Calculated properties

compound & symmetry & method & formation energy referenced to the Amm2 phases of Ag5PS4Cl2 and Ag5PS4I2 [meV/atom] \\
\hline
Ag5PS4ICl & Pm, monoclinic & MACE-MPA-0 (machine-learned potential) & 1.732 \\